First-principles data

When cubic NbRuSn (F-43m) is calculated with r2SCAN, the mean atomic volume is 20 Å³/atom.